1. second activated complex formed as water breaks the Si–Ge bond of SiH(GeH3)2-GeH3 (a cluster mimicking SiGe) with the help of H3PO4 in an aqueous medium, 3 further explicit waters, etchant at 1 mol/L, direct path with no adduct; at this point: 3 H transfers: B3LYP-D4/C-PCM internuclear distance of the scissile Si–Ge bond to the leaving group 4.199 Å, unsigned wavenumber of the imaginary mode 1172 cm-1
2. intermediate 2 of the SiF3-Ge(SiH3)3 + OH⁻ reaction in water (Si–Ge scission, cluster model of SiGe), 3 further explicit waters, etchant at 1 mol/L, associative path; at this point: with the bond broken and a new group on the center: B3LYP-D4/C-PCM internuclear distance of the scissile Si–Ge bond to the leaving group 4.648 Å, silicon–oxygen distance in the new bond 1.576 Å, ∠(new ligand–central atom–leaving group) 57 deg